Computed values

barium selenite [P2₁/m, No. 11] by PET-OMAD-S (machine-learned potential) → shear modulus (Hill average) 23.98 GPa, Young's modulus (Hill average) 61.33 GPa, Poisson's ratio (Hill average) 0.279, longitudinal speed of sound in a polycrystal 3.908 km/s, transverse speed of sound in a polycrystal 2.164 km/s, elastic Debye temperature 278.4 K
Mg-Ir-Rh-In compound Mg₃Ir₂RhIn₃ [P-62m, No. 189] by SevenNet-l3i5 (machine-learned potential) → shear modulus (Hill average) 31.11 GPa, Young's modulus (Hill average) 85.25 GPa, elastic constant C11 177.6 GPa, elastic constant C12 106.2 GPa, elastic constant C13 85.28 GPa, elastic constant C33 116.4 GPa
Al2 B2 Ga1 Sb5 [Imm2, No. 44] by PET-OMAD-S (machine-learned potential) → shear modulus (Hill average) 34.21 GPa, Young's modulus (Hill average) 87.40 GPa, Poisson's ratio (Hill average) 0.278, Vickers hardness (empirical estimate) 5.165 GPa, longitudinal speed of sound in a polycrystal 4.617 km/s, transverse speed of sound in a polycrystal 2.562 km/s
barium lutetium iron oxide (Ba₂LuFeO₆) [Fm-3m, No. 225] by DFT (PBEsol) (remark: not the ground state) → shear modulus (Hill average) 88.75 GPa, Young's modulus (Hill average) 223.5 GPa, elastic constant C11 286.1 GPa, elastic constant C12 88.90 GPa, elastic constant C44 82.73 GPa, largest spin moment on one atom 2.229 μB
LuSb2O4Cl [P4/mmm] by PET-OMat-S+D3(BJ) (machine-learned potential) → shear modulus (Hill average) 48.26 GPa, Young's modulus (Hill average) 121.5 GPa, elastic constant C11 197.9 GPa, elastic constant C12 113.0 GPa, elastic constant C13 33.91 GPa, elastic constant C33 92.03 GPa
Br1 Ga1 I2 [P-1, No. 2] by SevenNet-0+D3(BJ) (machine-learned potential) → shear modulus (Hill average) 4.15 GPa, Young's modulus (Hill average) 10.87 GPa, Poisson's ratio (Hill average) 0.308
calcium mercury bromide (CaHgBr₂) [R-3m, No. 166] by PET-MAD-S 1.6 (machine-learned potential) → shear modulus (Hill average) 3.72 GPa, Young's modulus (Hill average) 9.37 GPa, elastic constant C11 24.70 GPa, elastic constant C12 5.05 GPa, elastic constant C13 1.97 GPa, elastic constant C33 5.78 GPa
P4 Si1 Sn1 Zn2 [I-4, No. 82] by MACE-MPA-0 (machine-learned potential) → shear modulus (Hill average) 36.26 GPa, Young's modulus (Hill average) 93.73 GPa, elastic constant C11 112.3 GPa, elastic constant C12 55.63 GPa, elastic constant C13 59.37 GPa, elastic constant C33 103.8 GPa
lanthanum ruthenium arsenide (LaRuAs₂) [R-3m, No. 166] by PET-MAD-S 1.6 (machine-learned potential) → shear modulus (Hill average) 35.10 GPa, Young's modulus (Hill average) 92.96 GPa, elastic constant C11 187.3 GPa, elastic constant C12 86.48 GPa, elastic constant C13 70.67 GPa, elastic constant C33 76.06 GPa
scandium orthoaluminate [R3c, No. 161] by MACE-MPA-0 (machine-learned potential) → shear modulus (Hill average) 102.8 GPa, Young's modulus (Hill average) 259.0 GPa, elastic constant C11 367.7 GPa, elastic constant C12 159.9 GPa, elastic constant C13 91.53 GPa, elastic constant C33 249.0 GPa; vs observed: ScAlO3 (perovskite, Pnma): shear modulus 140 GPa (isotropic aggregate value)
As1 Cu1 O1 Si1 [R3m, No. 160] by SevenNet-0 (machine-learned potential) → shear modulus (Hill average) 15.70 GPa, Young's modulus (Hill average) 43.75 GPa, elastic constant C11 93.84 GPa, elastic constant C12 54.71 GPa, elastic constant C13 53.05 GPa, elastic constant C33 104.3 GPa
In3Ga4NAs6 [Cm] by DFT (PBEsol) → shear modulus (Hill average) 36.34 GPa, Young's modulus (Hill average) 92.65 GPa, Poisson's ratio (Hill average) 0.275, Vickers hardness (empirical estimate) 5.487 GPa, longitudinal speed of sound in a polycrystal 4.553 km/s, transverse speed of sound in a polycrystal 2.537 km/s
barium manganese cobalt antimonide (Ba₂MnCo₃Sb₄) [C222, No. 21] by PET-OMat-S (machine-learned potential) → shear modulus (Hill average) 25.43 GPa, Young's modulus (Hill average) 63.00 GPa, highest zone-centre vibration of the computed cell 247.6 cm⁻¹, energy of mixing from BaCo2Sb2 and BaMn2Sb2 in the I4/mmm structure 9.283 meV/atom, Poisson's ratio (Hill average) 0.239, longitudinal speed of sound in a polycrystal 3.239 km/s
Ti-Pt-Pd compound TiPtPd₂ [P4/mmm, No. 123] by r2SCAN meta-GGA → shear modulus (Hill average) 106.5 GPa, Young's modulus (Hill average) 275.1 GPa, elastic constant C11 324.5 GPa, elastic constant C12 177.3 GPa, elastic constant C13 161.3 GPa, elastic constant C33 327.1 GPa
Hf-Pd-Ga compound Hf₄PdGa [I422, No. 97] by PET-MAD-S 1.6 (machine-learned potential) → shear modulus (Hill average) 43.76 GPa, Young's modulus (Hill average) 117.1 GPa, elastic constant C11 183.6 GPa, elastic constant C12 106.9 GPa, elastic constant C13 73.67 GPa, elastic constant C33 210.4 GPa
Fe2NiTe3 [R-3c] by SevenNet-0 (machine-learned potential) → shear modulus (Hill average) 22.19 GPa, Young's modulus (Hill average) 61.41 GPa, highest zone-centre vibration of the computed cell 173.5 cm⁻¹, Poisson's ratio (Hill average) 0.384, longitudinal speed of sound in a polycrystal 3.736 km/s, transverse speed of sound in a polycrystal 1.623 km/s
K2 S3 Se1 Sn1 Th1 [Pm, No. 6] by DFT (PBEsol) → shear modulus (Hill average) 21.88 GPa, Young's modulus (Hill average) 55.13 GPa, highest zone-centre vibration of the computed cell 275.2 cm⁻¹, energy of mixing from K2ThSnSe4 and K2ThSnS4 in the P2/m structure 9.416 meV/atom, Poisson's ratio (Hill average) 0.260, longitudinal speed of sound in a polycrystal 3.886 km/s
Al3P2As [Imm2] by PET-MAD-S 1.6 (machine-learned potential) → shear modulus (Hill average) 45.04 GPa, Young's modulus (Hill average) 112.6 GPa, Poisson's ratio (Hill average) 0.250, Vickers hardness (empirical estimate) 6.801 GPa, longitudinal speed of sound in a polycrystal 6.907 km/s, transverse speed of sound in a polycrystal 3.988 km/s
Nb2S5 [C2/c] by DFT (PBEsol) → shear modulus (Hill average) 37.20 GPa, Young's modulus (Hill average) 90.99 GPa, Poisson's ratio (Hill average) 0.223, longitudinal speed of sound in a polycrystal 5.021 km/s, transverse speed of sound in a polycrystal 2.998 km/s, elastic Debye temperature 364.9 K
MgCd2HgSe4 [I-42m] by PET-OMAD-S (machine-learned potential) → shear modulus (Hill average) 13.99 GPa, Young's modulus (Hill average) 38.32 GPa, elastic constant C11 59.12 GPa, elastic constant C12 43.72 GPa, elastic constant C13 44.01 GPa, elastic constant C33 60.53 GPa
Al1 In4 P3 Sb2 [Cm, No. 8] by PET-OMAD-S (machine-learned potential) → shear modulus (Hill average) 25.66 GPa, Young's modulus (Hill average) 66.70 GPa, highest zone-centre vibration of the computed cell 401.2 cm⁻¹, energy of mixing from In4AlSb5 and In4AlP5 in the Imm2 structure 28.36 meV/atom, Poisson's ratio (Hill average) 0.300, Vickers hardness (empirical estimate) 3.874 GPa
Ti-Mo-V compound TiMo₂V [F-43m, No. 216] by MACE-MPA-0 (machine-learned potential) → shear modulus (Hill average) 45.18 GPa, Young's modulus (Hill average) 125.7 GPa, elastic constant C11 318.3 GPa, elastic constant C12 128.2 GPa, elastic constant C44 26.05 GPa, Poisson's ratio (Hill average) 0.391
tantalum titanium carbide (Ta₂Ti₂C₃) [R3m, No. 160] by PET-MAD-S 1.6 (machine-learned potential) (remark: doubtful: the cell is unstable against strain in DFT) → shear modulus (Hill average) 104.9 GPa, Young's modulus (Hill average) 269.8 GPa, elastic constant C11 400.6 GPa, elastic constant C12 126.2 GPa, elastic constant C13 113.1 GPa, elastic constant C33 383.6 GPa
lithium magnesium zinc nitride (Li₂MgZnN₂) [R3m, No. 160] by PET-OMat-S (machine-learned potential) → shear modulus (Hill average) 79.48 GPa, Young's modulus (Hill average) 190.6 GPa, elastic constant C11 206.8 GPa, elastic constant C12 47.15 GPa, elastic constant C13 62.92 GPa, elastic constant C33 190.5 GPa
titanium ruthenium aluminum nitride (Ti₃RuAl₂N₂) [P3m1, No. 156] by PET-MAD-S 1.6 (machine-learned potential) → shear modulus (Hill average) 105.3 GPa, Young's modulus (Hill average) 253.6 GPa, elastic constant C11 255.2 GPa, elastic constant C12 55.32 GPa, elastic constant C13 93.90 GPa, elastic constant C33 304.9 GPa
Ba2 Mg2 O1 Sb2 [P6₃/mmc, No. 194] by PET-OMat-S (machine-learned potential) → shear modulus (Hill average) 23.43 GPa, Young's modulus (Hill average) 58.64 GPa, elastic constant C11 69.89 GPa, elastic constant C12 33.06 GPa, elastic constant C13 22.10 GPa, elastic constant C33 62.20 GPa
Sr2MgIn3 [Cm] by MACE-MPA-0 (machine-learned potential) → shear modulus (Hill average) 18.63 GPa, Young's modulus (Hill average) 46.09 GPa, Poisson's ratio (Hill average) 0.237, longitudinal speed of sound in a polycrystal 3.300 km/s, transverse speed of sound in a polycrystal 1.937 km/s, elastic Debye temperature 205.0 K
Cs6 O1 S2 [P-3m1, No. 164] by DFT (PBEsol) → shear modulus (Hill average) 6.84 GPa, Young's modulus (Hill average) 18.29 GPa, elastic constant C11 31.62 GPa, elastic constant C12 10.90 GPa, elastic constant C13 13.98 GPa
Zn-Ni-Cu compound ZnNi₂Cu₃ [P6/mmm, No. 191] by HSE06 hybrid DFT → shear modulus (Hill average) 52.82 GPa, Young's modulus (Hill average) 139.1 GPa, elastic constant C11 195.9 GPa, elastic constant C12 102.2 GPa, elastic constant C13 73.34 GPa, elastic constant C33 249.8 GPa
zirconium tungsten germanide (ZrWGe) [P-62m, No. 189] by PET-OMAD-S (machine-learned potential) → shear modulus (Hill average) 88.30 GPa, Young's modulus (Hill average) 227.8 GPa, elastic constant C11 299.0 GPa, elastic constant C12 127.3 GPa, elastic constant C13 134.5 GPa, elastic constant C33 242.7 GPa
Cd1 K1 Rb1 Se4 Zn2 [Cm, No. 8] by DFT (PBEsol) → shear modulus (Hill average) 13.49 GPa, Young's modulus (Hill average) 35.12 GPa, Poisson's ratio (Hill average) 0.302, longitudinal speed of sound in a polycrystal 3.127 km/s, transverse speed of sound in a polycrystal 1.666 km/s
Ta-Mn compound Ta₂Mn [I4/mcm, No. 140] by HISS (remark: doubtful) → shear modulus (Hill average) 80.95 GPa, Young's modulus (Hill average) 208.1 GPa, elastic constant C11 254.1 GPa, elastic constant C12 127.2 GPa, elastic constant C13 91.55 GPa, elastic constant C33 325.9 GPa